Calculated properties

In the lab, Ca2Al2O5 (Ima2) shows a density of 3.481 g/cm³ (X-ray density). Calculations on brownmillerite-type Ca2Al2O5 with r2SCAN+rVV10 yield a D_calc of 3.53 g cm⁻³, a decomposition energy (negative if stable) of -4 meV atom⁻¹ and an E_coh of 6.27 eV atom⁻¹.
With r2SCAN+rVV10, we obtain for BaB4S7 (Pmn2_1) a D_calc of 3.40 g cm⁻³, a decomposition energy (negative if stable) of -17 meV atom⁻¹ and an E_coh of 4.98 eV atom⁻¹.
Experiment gives Mo3Si (Pm-3n) a density of 8.97 g/cm³ (cubic, theoretical density). Calculations on Cr3Si-type Mo3Si with r2SCAN yield a D_calc of 9.00 g cm⁻³, a decomposition energy (negative if stable) of -63 meV atom⁻¹, an E_coh of 5.72 eV atom⁻¹ and an electronic DOS g(EF) of 0.44 per eV per atom.
With r2SCAN, we obtain for Ag3BO3 (R32) a D_calc of 6.79 g cm⁻³, a decomposition energy (negative if stable) of 58 meV atom⁻¹, an E_coh of 4.28 eV atom⁻¹ and an electronic DOS g(EF) of 0.14 per eV per atom.